DFT results

Crystal	Symmetry	Case	Theory	Remark	Result	experiment
tetragonal Ni12Fe3Mn	P4/mmm, No. 123	-	DFT (PBEsol)	-	lattice constant a 3.495 Å; lattice constant c 13.97 Å; density 9.015 g/cm³; mean distance to the nearest neighbour 2.459 Å; shortest distance from Ni to its first shell of neighbours 2.449 Å; longest distance from Ni to its first shell of neighbours 2.496 Å	-
monoclinic CuNiCo2	P2_1/m, No. 11	+3% axial strain in the [100] direction	hybrid DFT (HSE06)	-	theoretical band gap 0.00 eV	-
monoclinic Ni3ZrGe4	Pm, No. 6	-	DFT (r2SCAN)	-	energy of formation -0.23 eV/atom	-
Ti2WB2	P4/mbm	-	WC	doubtful: it includes the strain energy of another functional's geometry	energy of formation -0.68 eV/atom	-
monoclinic CdZnMg4O6	C2, No. 5	-	DFT (r2SCAN)	-	mean electron mass 0.31 m_e	-
orthorhombic cobalt phosphosulfide	Pca2_1, No. 29	-	PET-OMat-S (machine-learned potential)	-	lowest optical phonon at the zone centre (negative if imaginary) 175.1 cm⁻¹	-
Y3CuAg2Sn3	P-62m	-	PET-MAD-S 1.6 (machine-learned potential)	without LO-TO splitting	top optical phonon 165 cm-1	-
RbK2Cu3P2	R-3m	+1.5% uniaxial strain along [11-20]	r2SCAN+rVV10	-	volume 23.2 Å³/atom	-
pyrite-type silica	Pa-3, No. 205	-	DD-PBE0	-	theoretical band gap 7.62 eV	SiO2 (amorphous, fused silica): band gap = 9.0 eV (298 K)
hexagonal Zr8Y	P6/mmm, No. 191	-	DFT (r2SCAN)	-	energy of formation 0.01 eV/atom	-
Cs2PbCl4	C2/m	-	DFT (r2SCAN)	-	transverse speed of sound in a polycrystal 1.503 km/s; elastic Debye temperature 152.0 K	-
In8As7Sb	I-42m	-	DFT (PBEsol)	-	energy of formation -0.17 eV/atom	-